DFT results

Zr2PdSi2 in Immm | PBEsol (remark: without LO-TO splitting) | top zone-centre optical mode: 444 cm-1
Be4HgS5 in #119 | HSE06 | theoretical electronic band gap: 3.15 eV
GaIn4P3Sb2 in #44 | HISS | theoretical lowest direct bandgap: 0.719 eV
Ni2Cu3 in #12, on the lattice of Mo3Ni2 | SevenNet-l3i5 (machine-learned potential) (remark: without LO-TO splitting) | top zone-centre optical mode: 227 cm-1
CuIn2Co in #123 | LDA (remark: not the ground state) | net magnetic moment μ: 0.14 μB per atom
Hg4ZnSSeTe3 in #8 | optPBE-vdW (remark: without LO-TO splitting) | top zone-centre optical mode: 216 cm-1
Ir2CuAl in Fm-3m | HSE06 (remark: without LO-TO splitting) | top zone-centre optical mode: 324 cm-1
TiZr2Te6 in #12 | BEEF-vdW | volume: 31.0 Å3/atom
TiVSi in #139 | MACE-MPA-0 (machine-learned potential) | formation energy per atom: -0.42 eV atom⁻¹
Ga3Pt2PdZr3Li3 in #44 | MS-B86bl | formation energy per atom: -0.83 eV atom⁻¹
ordered Si0.5Sn0.5 in #44 | PBEsol | volume: 28.3 Å3/atom
Y3CuO6 in P-1 | MGGAC | theoretical electronic band gap: 1.20 eV